{"compound": "YScPt", "space_group": "Pnma", "method": "DFT (r2SCAN)", "formation energy [eV/atom]": -1.06}
{"compound": "V4Na2O11", "space_group": "C2/m, #12", "method": "r²SCAN+rVV10", "formation energy [eV/atom]": -2.52}
{"compound": "Th3Pt3Sb4", "space_group": "I-43d", "method": "DFT (PBE)", "formation energy [eV/atom]": -1.14}
{"compound": "orthorhombic perovskite VNaF3", "method": "r²SCAN+U+rVV10", "formation energy [eV/atom]": -3.01}